| formula | symmetry | case | expt. | method | remark | formation energy [eV per atom] |
|---|---|---|---|---|---|---|
| TiPtS4 | P2/m | - | - | r2SCAN | doubtful: it includes the strain energy of another functional's geometry | -0.88 |
| hafnium(III) nitride | #194 | initial symmetry P63/mmc | HfN (cubic, Fm-3m): formation enthalpy = -88.24 kcal/mol | PBE | - | -1.70 |
| Fe-Pt-Pd-Ni compound FePtPdNi | #47 | - | - | PBEsol | - | -0.12 |
| Au4PbSnP4 (gold lead tin phosphide) | #38 | - | - | PBE | - | -0.16 |
| Zn3SSeTe | #156 | - | - | PBE+D3(BJ) | doubtful: it includes the strain energy of another functional's geometry | -0.58 |
| Ag8S | Immm | started as Immm | - | PBEsol | - | 0.19 |
| InGaSbAs | #156 | - | - | LDA | - | -0.08 |
| TiFeH2 (titanium iron hydride) | #51 | - | - | PBE | - | -0.25 |
| InAg3Li4S4 | P-43m | - | - | PBEsol | - | -0.67 |
| Zr-Ta compound ZrTa2 | #139 | - | - | PET-OMat-S (machine-learned potential) | - | 0.09 |
| Al2NP | #187 | - | - | RPBE | doubtful: it includes the strain energy of another functional's geometry | 0.05 |
| Co-Pt-Cu compound Co2PtCu4 | #160 | - | - | r2SCAN | doubtful: it includes the strain energy of another functional's geometry | 0.07 |